Relaxed structures from a DFT study of these cases:
- a Ga vacancy with added 3 H near the interface of Al2O3 on GaN(0001)
- a Ga vacancy near the interface of Al2O3 on GaN(0001)

They can include metastable forms and reference structures, such as a clean host or a free molecule. Learned potentials proposed many of the starting structures, and made any amorphous part.

A periodic cell (Al52Ga74H7N75O79, charge +3, net moment 1 μB), relaxed in r2SCAN:
287
Lattice="11.4785 0 0 -0.4415 11.47 0 -0.3313 -0.3754 23.6772" pbc="T T T"
N 7.855 5.506 0.043
N 0.79 10.095 0.038
N 8.73 2.472 0.107
N 2.521 4.012 0.056
N 10.943 4.796 0.101
N 6.96 8.56 0.149
N 6.533 0.182 0.219
N 0.327 1.697 0.178
N 4.748 6.268 0.162
N 1.68 7.069 0.241
N 3.902 9.371 0.177
N 10.037 7.843 0.295
N 9.146 10.903 0.28
Ga 5.149 1.492 0.653
Ga 2.151 2.206 0.671
Ga 10.467 3.025 0.744
Ga 7.343 3.751 0.661
Ga 4.296 4.479 0.73
Ga 2.539 10.634 0.723
Ga 8.29 0.747 0.832
Ga 1.214 5.249 0.769
Ga 9.571 6.015 0.785
Ga 6.548 6.761 0.761
Ga 3.477 7.581 0.793
Ga 0.336 8.366 0.816
Ga 5.663 9.838 0.803
Ga 10.959 11.347 0.778
Ga 8.677 9.098 0.869
N 5.185 1.448 2.652
N 2.11 2.21 2.652
N 10.5 2.984 2.706
N 7.395 3.737 2.671
N 4.304 4.494 2.7
N 1.227 5.267 2.723
N 9.614 6.021 2.743
N 6.531 6.793 2.726
N 3.44 7.563 2.737
N 5.653 9.861 2.746
N 2.543 10.626 2.701
N 10.953 11.383 2.733
N 8.283 0.703 2.765
N 0.357 8.335 2.762
N 8.722 9.098 2.797
Ga 3.434 0.945 3.315
Ga 0.354 1.71 3.334
Ga 5.643 3.218 3.319
Ga 2.548 3.977 3.344
Ga 4.767 6.272 3.345
Ga 3.88 9.353 3.345
Ga 6.508 0.19 3.354
Ga 8.731 2.491 3.358
Ga 10.945 4.754 3.374
Ga 7.847 5.502 3.351
Ga 1.68 7.041 3.37
Ga 10.058 7.806 3.369
Ga 6.961 8.572 3.393
Ga 0.797 10.116 3.378
Ga 9.173 10.891 3.374
N 6.516 0.186 5.305
N 3.426 0.951 5.276
N 0.347 1.709 5.295
N 8.744 2.476 5.316
N 5.647 3.23 5.282
N 2.539 3.986 5.307
N 10.946 4.758 5.332
N 7.855 5.522 5.304
N 4.763 6.291 5.3
N 1.673 7.043 5.321
N 10.061 7.815 5.323
N 6.974 8.589 5.337
N 3.881 9.351 5.297
N 0.788 10.118 5.346
N 9.174 10.886 5.323
Ga 11.373 -0.062 5.926
Ga 5.185 1.458 5.936
Ga 7.407 3.746 5.945
Ga 4.313 4.504 5.919
Ga 6.531 6.8 5.945
Ga 3.436 7.569 5.941
Ga 0.349 8.328 5.933
Ga 5.641 9.873 5.947
Ga 2.57 10.639 5.9
Ga 8.282 0.692 5.952
Ga 2.101 2.207 5.963
Ga 10.508 2.977 5.975
Ga 1.227 5.267 5.982
Ga 9.613 6.034 5.962
Ga 8.747 9.1 5.967
N 2.66 10.651 7.85
N 11.307 -0.013 7.883
N 8.282 0.678 7.903
N 5.173 1.451 7.881
N 2.095 2.194 7.927
N 10.522 2.958 7.936
N 7.421 3.741 7.891
N 4.317 4.507 7.86
N 9.611 6.022 7.913
N 6.549 6.812 7.886
N 3.439 7.568 7.892
N 0.306 8.109 7.868
N 8.772 9.094 7.92
N 5.652 9.879 7.893
N 1.223 5.255 7.954
H 1.749 10.319 8.152
H 0.022 10.732 8.202
Ga 8.741 2.455 8.545
Ga 5.645 3.232 8.501
Ga 4.785 6.288 8.493
Ga 6.987 8.609 8.522
Ga 3.916 9.333 8.549
Ga 6.51 0.205 8.553
Ga 3.436 0.959 8.598
Ga 2.584 3.971 8.551
Ga 10.908 4.75 8.593
Ga 7.843 5.522 8.568
Ga 1.725 7.028 8.615
Ga 10.027 7.784 8.629
Ga 9.142 10.882 8.595
Ga 0.354 1.701 8.654
H 0.814 9.843 9.743
N 5.636 3.247 10.417
N 4.789 6.314 10.408
N 6.997 8.663 10.446
N 6.492 0.244 10.491
N 3.398 0.909 10.535
N 8.746 2.442 10.476
N 2.608 3.961 10.503
N 7.817 5.526 10.519
N 3.859 9.367 10.472
N 9.225 10.878 10.528
N 0.349 1.623 10.629
N 10.88 4.738 10.556
N 1.706 7.017 10.574
N 10.069 7.743 10.56
N 0.804 9.969 10.754
Ga 1.23 5.197 11.028
Ga 7.393 3.713 11.057
Ga 4.383 4.55 11.08
Ga 6.515 6.865 11.093
Ga 3.5 7.581 11.108
Ga 8.771 9.108 11.127
Ga 5.642 9.92 11.076
Ga 8.275 0.67 11.188
Ga 5.153 1.518 11.172
Ga 2.128 2.203 11.227
Ga 10.474 2.925 11.165
Ga 9.53 6.004 11.306
Ga 0.325 8.163 11.345
Ga 2.579 10.606 11.253
Ga -0.533 11.285 11.356
H 8.32 0.569 12.718
O 1.103 5.03 12.847
O 6.604 7.401 12.84
O 4.792 1.935 12.929
O 7.321 3.351 12.864
O 4.799 4.78 12.904
O 3.904 7.512 12.891
O 9.093 8.967 12.938
O 5.332 10.011 12.875
O 1.832 2.448 13.045
O 10.393 3.003 13.083
O 9.044 6.13 13.143
O -0.25 10.73 13.127
O 2.562 10.829 13.104
O 0.23 7.832 13.203
Al 5.608 3.301 13.749
Al 8.157 7.677 13.696
Al 0.504 3.595 13.81
Al 5.312 8.399 13.825
Al 8.721 2.908 13.904
Al 4.06 6.065 13.919
Al 0.859 6.366 13.982
Al 4.168 10.914 13.958
Al 10.573 9.211 14.125
Al 1.14 11.138 14.352
Al 2.841 2.397 14.532
O 8.661 1.325 14.741
O -0.276 5.216 14.84
O 2.465 6.181 14.754
Al 9.354 5.737 14.933
O 6.972 8.638 14.86
O 5.546 0.494 15.009
O 4.126 3.594 14.98
O 4.268 9.437 14.978
O 5.099 6.867 15.066
O 9.641 7.633 15.108
O 3.062 0.732 15.205
O 0.434 0.778 15.232
O 6.668 2.985 15.214
O 8.976 4.026 15.191
O 0.705 9.601 15.237
O 9.443 10.263 15.242
Al 10.155 0.522 15.396
O 1.372 3.143 15.355
Al 7.036 1.184 15.597
O 7.545 5.963 15.659
Al 7.956 9.66 15.958
Al 6.509 7.334 16.142
Al 7.454 4.24 16.283
Al 4.51 0.857 16.502
Al 2.463 6.524 16.491
Al -0.117 5.13 16.647
O 7.251 11.115 16.572
Al 0.63 2.022 16.659
Al 4.324 3.973 16.713
Al 4.091 9.188 16.67
O 10.317 1.534 16.832
O 0.753 6.627 16.788
O 2.631 8.233 16.852
Al 0.967 9.016 16.885
O 9.756 5.839 16.973
Al 9.602 7.622 17.037
O 7.96 8.29 17.096
O 6.147 1.47 17.207
O 3.797 2.378 17.262
O 5.902 4.545 17.343
O 3.197 5.215 17.414
O 5.335 8.072 17.359
O 10.747 8.911 17.44
O 0.087 3.636 17.527
O 3.987 10.777 17.47
O 8.484 3.848 17.777
Al 9.495 2.466 18.047
Al 7.12 0.381 18.087
O 1.517 1.432 18.149
O 1.541 9.842 18.463
Al 9.051 5.376 18.706
O 8.469 1.19 18.779
Al 3.257 2.315 18.942
O 9.679 7.22 19.016
Al 5.066 7.688 19.067
Al 10.271 9.338 19.109
Al 1.532 -0.025 19.193
Al 5.875 4.647 19.165
O 5.9 10.803 19.263
O -0.634 11.051 19.292
Al 0.304 3.48 19.384
O 2.137 3.685 19.403
Al 2.909 5.338 19.369
O 4.633 6.02 19.421
O 1.638 6.652 19.429
O 8.684 10.139 19.388
Al 4.09 10.662 19.366
O 10.539 2.223 19.487
O 10.678 4.962 19.505
O 3.741 8.822 19.45
O 3.386 0.607 19.607
Al 1.93 8.454 19.646
Al 9.858 0.519 19.685
O 4.802 3.275 19.652
O 7.508 5.22 19.701
Al -0.218 6.685 19.835
O 6.494 8.101 19.943
Al 7.108 9.695 19.866
O 0.094 8.523 20.089
O 1.572 -0.281 21.136
O 0.515 3.606 21.318
O 3.021 5.169 21.305
O 3.976 10.634 21.335
O 9.323 0.651 21.422
O 6.705 2.069 21.363
Al 5.218 2.946 21.503
O 5.79 4.767 21.543
O 2.025 8.642 21.475
O 3.409 2.293 21.561
O 8.933 3.865 21.578
Al 7.582 5.14 21.618
O 10.786 6.341 21.579
O 7.228 9.767 21.643
Al 3.159 0.465 21.65
O 8.012 6.922 21.734
Al 0.465 9.593 21.75
Al 2.225 3.65 21.815
O 4.827 7.647 21.752
O 10.019 9.275 21.763
Al 8.332 2.142 21.883
Al 10.589 4.531 21.867
Al 6.624 8.075 21.871
Al 4.47 5.903 21.962
Al 3.657 9.007 21.982
Al 9.617 7.54 22.137
Al 8.754 10.49 22.126
H -0.029 1.302 22.833
H 6.231 -0.218 22.873
H 1.343 6.725 22.896
N 3.086 0.517 23.647
N 5.257 2.87 23.654

A periodic cell (Al52Ga74H7N75O79, charge +3, net moment 1 μB), relaxed in r2SCAN:
287
Lattice="11.4785 0 0 -0.4415 11.47 0 -0.3313 -0.3754 23.6772" pbc="T T T"
N 7.854 5.5 0.036
N 8.73 2.466 0.106
N 2.524 4.007 0.05
N 10.943 4.789 0.095
N 6.963 8.553 0.144
N 0.792 10.089 0.059
N 6.535 0.177 0.214
N 0.328 1.695 0.178
N 4.75 6.262 0.155
N 1.682 7.059 0.24
N 3.907 9.364 0.174
N 10.038 7.834 0.297
N 9.146 10.899 0.281
Ga 5.159 1.49 0.645
Ga 2.154 2.205 0.663
Ga 10.464 3.022 0.742
Ga 7.345 3.746 0.658
Ga 4.299 4.474 0.724
Ga 2.56 10.633 0.696
Ga 8.288 0.745 0.832
Ga 1.214 5.235 0.762
Ga 9.568 6 0.778
Ga 6.55 6.754 0.756
Ga 3.484 7.57 0.784
Ga 0.335 8.34 0.796
Ga 5.672 9.833 0.796
Ga 10.949 11.353 0.758
Ga 8.675 9.091 0.864
N 5.191 1.446 2.644
N 2.107 2.207 2.645
N 10.497 2.978 2.704
N 7.395 3.732 2.667
N 4.304 4.488 2.695
N 1.224 5.258 2.716
N 9.611 6.012 2.736
N 6.531 6.788 2.722
N 3.443 7.554 2.727
N 5.659 9.858 2.74
N 2.561 10.625 2.716
N 8.283 0.699 2.765
N 0.355 8.321 2.782
N 8.72 9.095 2.792
N 10.948 11.382 2.753
Ga 0.804 10.112 3.156
Ga 6.505 0.188 3.349
Ga 3.441 0.969 3.3
Ga 0.356 1.728 3.333
Ga 5.643 3.218 3.313
Ga 2.549 3.975 3.338
Ga 7.84 5.497 3.345
Ga 4.771 6.264 3.34
Ga 3.9 9.332 3.331
Ga 8.725 2.49 3.357
Ga 10.941 4.751 3.369
Ga 1.697 7.017 3.359
Ga 10.031 7.794 3.357
Ga 6.957 8.565 3.389
Ga 9.152 10.883 3.375
N 6.507 0.18 5.304
N 3.434 0.973 5.255
N 0.345 1.719 5.293
N 8.739 2.47 5.318
N 5.646 3.23 5.278
N 2.543 3.974 5.303
N 10.943 4.758 5.329
N 7.844 5.512 5.3
N 4.761 6.286 5.298
N 1.687 7.008 5.305
N 10.032 7.793 5.306
N 6.977 8.581 5.336
N 3.902 9.327 5.279
N 9.157 10.88 5.324
N 0.792 10.094 5.678
Ga 11.296 0.006 5.946
Ga 5.196 1.468 5.935
Ga 7.403 3.74 5.945
Ga 4.315 4.5 5.917
Ga 6.529 6.791 5.943
Ga 3.44 7.555 5.944
Ga 0.311 8.175 5.918
Ga 5.659 9.861 5.949
Ga 2.694 10.669 5.875
Ga 8.264 0.693 5.956
Ga 2.103 2.206 5.969
Ga 10.496 2.986 5.976
Ga 1.231 5.235 5.982
Ga 9.592 6.01 5.961
Ga 8.741 9.088 5.973
H 0.849 10.076 6.709
N 2.801 10.71 7.811
N 11.297 0.013 7.906
N 8.278 0.673 7.907
N 5.176 1.458 7.881
N 2.087 2.2 7.93
N 10.51 2.966 7.935
N 7.414 3.737 7.892
N 4.312 4.509 7.86
N 9.597 6.016 7.912
N 6.543 6.81 7.887
N 3.43 7.565 7.892
N 0.286 8.053 7.861
N 8.768 9.094 7.923
N 5.642 9.877 7.896
N 1.216 5.249 7.953
H 0.059 10.804 8.243
Ga 5.639 3.243 8.509
Ga 4.78 6.288 8.496
Ga 6.98 8.602 8.529
Ga 6.502 0.204 8.559
Ga 3.426 0.981 8.62
Ga 8.732 2.454 8.55
Ga 2.582 3.976 8.556
Ga 10.899 4.755 8.596
Ga 7.832 5.52 8.572
Ga 1.722 7.021 8.623
Ga 10.014 7.776 8.635
Ga 3.894 9.318 8.57
Ga 9.136 10.879 8.61
Ga 0.343 1.728 8.667
H 0.863 9.867 9.717
N 5.633 3.248 10.424
N 4.785 6.315 10.412
N 6.487 0.244 10.496
N 3.395 0.917 10.548
N 8.742 2.442 10.48
N 2.605 3.964 10.506
N 7.813 5.526 10.523
N 6.994 8.661 10.45
N 3.856 9.363 10.485
N 9.22 10.877 10.537
N 0.347 1.63 10.636
N 10.876 4.739 10.559
N 1.704 7.015 10.578
N 10.064 7.744 10.564
N 0.81 9.976 10.731
Ga 1.226 5.197 11.031
Ga 7.391 3.713 11.062
Ga 4.382 4.551 11.084
Ga 6.512 6.863 11.096
Ga 3.497 7.577 11.117
Ga 8.768 9.106 11.133
Ga 5.641 9.919 11.079
Ga 8.271 0.67 11.195
Ga 5.153 1.519 11.18
Ga 2.126 2.208 11.235
Ga 10.469 2.928 11.171
Ga 9.527 6.004 11.309
Ga 0.325 8.171 11.333
Ga 2.578 10.609 11.257
Ga -0.53 11.284 11.347
H 8.309 0.574 12.725
O 1.1 5.028 12.85
O 6.601 7.398 12.844
O 4.79 1.936 12.937
O 7.32 3.352 12.87
O 4.798 4.78 12.908
O 3.902 7.509 12.899
O 9.089 8.965 12.943
O 5.334 10.008 12.88
O 1.831 2.45 13.052
O 10.391 3.004 13.088
O 9.041 6.127 13.146
O -0.244 10.723 13.117
O 2.564 10.83 13.108
O 0.229 7.834 13.195
Al 8.155 7.674 13.698
Al 5.607 3.303 13.754
Al 0.503 3.595 13.815
Al 5.311 8.396 13.829
Al 8.72 2.908 13.908
Al 4.058 6.062 13.926
Al 0.856 6.369 13.979
Al 4.171 10.91 13.959
Al 10.574 9.209 14.12
Al 1.14 11.137 14.351
Al 2.841 2.397 14.537
O 8.659 1.325 14.745
O -0.277 5.218 14.842
O 2.46 6.181 14.757
Al 9.353 5.735 14.935
O 6.971 8.634 14.864
O 5.545 0.49 15.014
O 4.124 3.598 14.984
O 4.268 9.435 14.98
O 5.097 6.864 15.073
O 9.642 7.629 15.111
O 3.059 0.733 15.212
O 0.432 0.776 15.227
O 6.666 2.984 15.219
O 8.975 4.025 15.196
O 0.705 9.599 15.236
O 9.444 10.261 15.24
Al 10.153 0.52 15.397
O 1.37 3.144 15.36
Al 7.034 1.183 15.6
O 7.545 5.962 15.665
Al 7.957 9.658 15.958
Al 6.508 7.331 16.146
Al 7.454 4.238 16.288
Al 4.508 0.855 16.504
Al 2.461 6.522 16.493
Al -0.117 5.128 16.649
O 7.252 11.112 16.574
Al 0.629 2.019 16.659
Al 4.326 3.972 16.717
Al 4.092 9.185 16.672
O 10.318 1.529 16.834
O 0.752 6.625 16.796
O 2.631 8.23 16.855
Al 0.967 9.012 16.884
O 9.756 5.837 16.978
Al 9.603 7.619 17.036
O 7.961 8.289 17.1
O 6.146 1.466 17.211
O 3.798 2.376 17.265
O 5.903 4.543 17.349
O 3.196 5.214 17.417
O 5.335 8.072 17.363
O 10.748 8.909 17.439
O 0.084 3.634 17.529
O 3.986 10.774 17.473
O 8.485 3.844 17.781
Al 9.496 2.462 18.048
Al 7.121 0.377 18.089
O 1.517 1.428 18.148
O 1.541 9.838 18.466
Al 9.051 5.373 18.709
O 8.47 1.186 18.781
Al 3.259 2.313 18.945
O 9.682 7.22 19.02
Al 5.066 7.684 19.069
Al 10.272 9.333 19.108
Al 1.532 -0.028 19.192
Al 5.876 4.644 19.171
O 5.901 10.798 19.264
O -0.633 11.046 19.294
Al 0.304 3.476 19.384
O 2.138 3.682 19.403
Al 2.909 5.336 19.369
O 4.633 6.017 19.424
O 1.638 6.65 19.432
O 8.687 10.134 19.395
Al 4.09 10.659 19.366
O 10.54 2.219 19.489
O 10.678 4.958 19.511
O 3.74 8.818 19.457
O 3.384 0.602 19.609
Al 1.929 8.452 19.648
Al 9.86 0.515 19.686
O 4.803 3.268 19.654
O 7.511 5.219 19.703
Al -0.217 6.682 19.837
O 6.496 8.096 19.944
Al 7.109 9.69 19.866
O 0.094 8.523 20.094
O 1.57 -0.285 21.142
O 0.516 3.599 21.317
O 3.02 5.165 21.304
O 3.977 10.631 21.335
O 9.326 0.646 21.423
O 6.706 2.061 21.363
Al 5.219 2.941 21.505
O 5.792 4.762 21.537
O 2.025 8.64 21.48
Al 3.16 0.462 21.647
O 3.409 2.289 21.559
O 8.934 3.859 21.575
Al 7.584 5.135 21.621
O 10.79 6.338 21.582
O 7.229 9.763 21.643
O 8.016 6.919 21.733
O 4.83 7.642 21.75
Al 0.464 9.589 21.75
Al 2.226 3.646 21.813
O 10.025 9.272 21.776
Al 8.334 2.138 21.884
Al 10.589 4.525 21.863
Al 6.627 8.069 21.871
Al 4.472 5.898 21.958
Al 3.661 9.001 21.977
Al 9.618 7.534 22.137
Al 8.753 10.486 22.126
H -0.032 1.301 22.833
H 6.238 -0.223 22.868
H 1.343 6.714 22.896
N 3.089 0.517 23.645
N 5.259 2.866 23.648

A periodic cell (Al52Ga74H7N75O79, charge +2), relaxed in r2SCAN:
287
Lattice="11.4785 0 0 -0.4415 11.47 0 -0.3313 -0.3754 23.6772" pbc="T T T"
N 7.869 5.505 0.044
N 0.799 10.097 0.039
N 8.747 2.465 0.115
N 2.533 4.011 0.072
N 10.96 4.792 0.128
N 6.542 0.18 0.226
N 0.338 1.695 0.19
N 4.752 6.272 0.168
N 6.965 8.559 0.152
N 3.908 9.373 0.192
N 1.687 7.071 0.252
N 10.052 7.84 0.295
N 9.159 10.896 0.286
Ga 5.164 1.491 0.663
Ga 2.16 2.203 0.689
Ga 7.362 3.747 0.671
Ga 4.315 4.478 0.747
Ga 2.548 10.637 0.738
Ga 8.3 0.74 0.842
Ga 10.479 3.018 0.767
Ga 1.232 5.251 0.793
Ga 9.582 6.012 0.8
Ga 6.558 6.756 0.769
Ga 3.484 7.58 0.812
Ga 0.347 8.367 0.831
Ga 5.674 9.837 0.819
Ga 10.969 11.345 0.793
Ga 8.686 9.09 0.878
N 5.182 1.458 2.656
N 2.108 2.22 2.664
N 10.496 2.99 2.72
N 7.39 3.744 2.673
N 4.303 4.505 2.712
N 1.225 5.279 2.739
N 6.525 6.801 2.733
N 2.537 10.636 2.712
N 10.948 11.39 2.745
N 8.278 0.707 2.773
N 9.607 6.029 2.753
N 3.433 7.575 2.753
N 0.351 8.345 2.774
N 8.716 9.102 2.806
N 5.646 9.869 2.76
Ga 3.43 0.958 3.318
Ga 0.349 1.721 3.337
Ga 5.635 3.23 3.321
Ga 2.545 3.993 3.347
Ga 6.498 0.199 3.354
Ga 8.718 2.5 3.354
Ga 10.938 4.769 3.373
Ga 7.834 5.513 3.351
Ga 4.758 6.287 3.35
Ga 1.672 7.056 3.381
Ga 10.05 7.816 3.373
Ga 6.949 8.581 3.396
Ga 3.87 9.367 3.354
Ga 0.791 10.127 3.387
Ga 9.164 10.898 3.376
N 6.495 0.196 5.314
N 3.413 0.961 5.286
N 0.335 1.725 5.305
N 8.722 2.488 5.318
N 5.628 3.242 5.289
N 2.528 4.005 5.315
N 10.931 4.776 5.335
N 7.834 5.535 5.31
N 4.744 6.31 5.314
N 1.654 7.06 5.341
N 10.049 7.825 5.334
N 6.952 8.603 5.349
N 3.86 9.367 5.316
N 9.158 10.897 5.335
N 0.771 10.128 5.364
Ga 11.36 -0.05 5.914
Ga 8.26 0.704 5.936
Ga 5.172 1.47 5.934
Ga 2.097 2.224 5.947
Ga 10.485 2.995 5.946
Ga 7.388 3.757 5.936
Ga 4.303 4.519 5.913
Ga 6.516 6.81 5.941
Ga 3.419 7.583 5.946
Ga 0.33 8.331 5.94
Ga 2.55 10.653 5.908
Ga 1.212 5.278 5.975
Ga 9.592 6.041 5.951
Ga 8.73 9.103 5.952
Ga 5.623 9.884 5.951
N 11.273 0.036 7.896
N 8.243 0.698 7.9
N 5.15 1.477 7.893
N 2.087 2.223 7.923
N 10.477 3.001 7.915
N 7.388 3.758 7.893
N 4.296 4.534 7.865
N 9.577 6.04 7.912
N 6.521 6.83 7.895
N 3.401 7.596 7.914
N 0.299 8.22 7.924
N 8.75 9.1 7.917
N 5.618 9.896 7.917
N 2.638 10.687 7.877
N 1.198 5.277 7.961
H 1.728 10.41 8.224
H 0.029 10.835 8.24
H 0.508 9.138 8.301
Ga 8.704 2.477 8.521
Ga 5.615 3.258 8.495
Ga 2.561 4.008 8.53
Ga 7.816 5.536 8.547
Ga 4.753 6.315 8.485
Ga 6.961 8.624 8.51
Ga 9.091 10.891 8.539
Ga 6.471 0.228 8.552
Ga 3.42 0.991 8.599
Ga 0.328 1.783 8.572
Ga 10.879 4.783 8.568
Ga 1.683 7.039 8.605
Ga 10.001 7.78 8.607
Ga 3.877 9.356 8.563
N 5.598 3.262 10.425
N 4.755 6.345 10.411
N 6.98 8.68 10.448
N 6.435 0.266 10.511
N 8.709 2.463 10.463
N 2.584 4.003 10.494
N 10.855 4.774 10.548
N 7.793 5.537 10.515
N 3.792 9.399 10.511
N 9.155 10.89 10.491
N 3.348 0.919 10.556
N 0.325 1.72 10.561
N 1.663 7.068 10.597
N 10.051 7.762 10.56
Ga 7.357 3.729 11.046
Ga 1.203 5.223 11.021
Ga 11.283 -0.021 11.097
Ga 10.423 2.983 11.133
Ga 4.362 4.577 11.072
Ga 6.495 6.874 11.057
Ga 3.471 7.596 11.126
Ga 8.761 9.112 11.128
Ga 5.621 9.927 11.057
Ga 8.216 0.703 11.171
Ga 5.105 1.549 11.192
Ga 2.112 2.251 11.195
Ga 9.501 6.011 11.288
Ga 0.272 8.142 11.412
Ga 2.581 10.65 11.358
N 0.684 10.069 11.454
H 8.322 0.578 12.695
O 1.086 4.992 12.844
O 6.618 7.359 12.821
O 0.075 10.628 12.788
O 7.295 3.348 12.862
O 4.78 4.785 12.905
O 3.901 7.505 12.914
O 9.152 8.932 12.947
O 5.421 9.948 12.882
O 4.718 1.993 12.957
O 1.828 2.43 13.017
O 10.367 2.981 13.056
O 9.057 6.111 13.156
O 2.695 10.85 13.214
O 0.218 7.767 13.282
Al 8.16 7.642 13.665
Al 5.599 3.326 13.759
Al 0.489 3.534 13.788
Al 5.354 8.324 13.824
Al 8.699 2.885 13.885
Al 4.049 6.046 13.933
Al 0.858 6.286 14.014
Al 4.309 10.812 13.975
Al 10.575 9.004 14.242
Al 1.269 11.154 14.389
Al 2.883 2.401 14.479
O 8.622 1.297 14.718
O 2.463 6.146 14.774
O 7.016 8.578 14.849
O 0.357 0.737 14.943
O -0.287 5.156 14.853
O 5.498 0.506 15.018
O 4.127 3.612 15.008
Al 9.351 5.693 14.952
O 4.363 9.379 15.012
O 5.128 6.821 15.059
O 9.685 7.592 15.145
O 6.653 2.97 15.224
O 8.972 3.978 15.189
O 0.7 9.623 15.223
O 9.463 10.217 15.188
Al 10.123 0.487 15.321
O 2.974 0.792 15.313
O 1.373 3.1 15.322
Al 7.011 1.169 15.599
O 7.559 5.92 15.664
Al 7.979 9.617 15.95
Al 6.528 7.289 16.151
Al 7.466 4.198 16.308
Al 4.476 0.857 16.542
Al 2.448 6.497 16.513
O 7.252 11.073 16.532
Al 0.663 1.957 16.587
Al 4.345 3.968 16.744
Al -0.13 5.062 16.66
Al 4.108 9.148 16.7
O 10.369 1.455 16.754
O 0.749 6.542 16.818
O 2.611 8.224 16.808
Al 0.983 9.06 16.9
O 9.748 5.795 16.967
Al 9.625 7.577 17.093
O 7.981 8.253 17.091
O 6.159 1.428 17.214
O 3.836 2.385 17.338
O 5.932 4.526 17.376
O 3.224 5.215 17.429
O 5.347 8.021 17.364
O 10.764 8.898 17.434
O 0.046 3.542 17.501
O 3.987 10.751 17.465
O 8.524 3.789 17.776
O 1.486 1.294 18.011
Al 9.605 2.434 17.99
Al 7.165 0.348 18.072
O 1.559 9.825 18.468
O 8.541 1.157 18.705
Al 9.078 5.318 18.71
O 9.706 7.198 18.998
Al 3.416 2.345 19.058
Al 5.083 7.667 19.086
Al 10.285 9.313 19.127
Al 1.543 -0.031 19.171
Al 5.92 4.647 19.21
O 5.92 10.788 19.25
O -0.618 11.012 19.323
Al 0.337 3.455 19.385
O 2.168 3.645 19.363
O 10.739 4.951 19.432
Al 2.931 5.318 19.382
O 4.657 5.999 19.43
O 1.673 6.636 19.434
O 3.753 8.806 19.412
O 8.689 10.11 19.351
Al 4.104 10.649 19.372
O 10.592 2.182 19.476
O 3.401 0.603 19.587
Al 9.88 0.498 19.683
O 4.877 3.269 19.701
O 7.558 5.202 19.711
Al 1.948 8.439 19.66
Al -0.19 6.658 19.828
O 6.513 8.088 19.946
Al 7.124 9.682 19.875
O 0.116 8.489 20.082
O 1.594 -0.286 21.127
O 0.543 3.619 21.308
O 3.049 5.14 21.299
O 3.983 10.62 21.32
O 9.334 0.633 21.409
O 6.747 2.072 21.359
O 3.42 2.287 21.525
O 5.823 4.782 21.546
O 2.044 8.644 21.475
Al 5.272 2.946 21.586
O 8.975 3.856 21.582
O 10.784 6.31 21.559
O 7.248 9.761 21.642
Al 3.168 0.455 21.672
Al 7.618 5.137 21.662
O 8.031 6.925 21.732
O 4.833 7.647 21.74
O 10.035 9.267 21.742
Al 0.481 9.598 21.765
Al 8.362 2.134 21.904
Al 2.243 3.642 21.86
Al 10.618 4.513 21.925
Al 6.639 8.071 21.893
Al 4.485 5.9 21.982
Al 3.668 9.005 22.016
Al 9.638 7.529 22.145
Al 8.771 10.482 22.144
H -0.019 1.298 22.846
H 6.248 -0.225 22.882
H 1.352 6.725 22.908
N 3.096 0.52 23.646
N 5.265 2.875 23.65
